## monoclinic HfO<sub>2</sub> in P2<sub>1</sub>/c, (N<sub>O</sub>–Nb<sub>Hf</sub>) defect complex, O site (4 × Hf, 2.14–2.25 Å), q = 0
DFT (r2SCAN) results
remark: such values missed their lab check, which had only other elements; the frozen core may make Hf's shifts 10 to 20% too large
initial-state contribution to the Hf 4f XPS binding-energy shift from the pristine crystal, averaged over 2 atoms 2.7 Å from the defect centre: -0.16 eV
Hf 4f XPS binding energy shift from the pristine host (initial-state approximation, one atom 3.0 Å away from the defect center): -0.08 eV
Hf 4f XPS binding energy shift from the pristine host (initial-state approximation, one atom 4.6 Å away from the defect center): 0.12 eV

## ordered Hf<sub>0.5</sub>Zr<sub>0.5</sub>O<sub>2</sub> in Pc, (Al<sub>Zr</sub>–Ta<sub>Hf</sub>) defect complex, polar orthorhombic, layer-by-layer Hf/Zr ordering on (001), defect charge 0
DFT (r2SCAN) results
remark: such values missed their lab check, which had only other elements
Hf 4f XPS binding energy shift from the pristine host (initial-state approximation, one atom 5.3 Å away from the defect center): -0.09 eV